Simulation summary

WAl2OF5 (I4mm) (on the lattice of WTl2OF5) was studied in PBEsol (remark: doubtful: the average over energy may be far from the value at the Fermi level itself, and can even change the other way), where its mean density of states in a window of roughly ±0.2 eV centred on EF equals 0.609 states/eV per atom.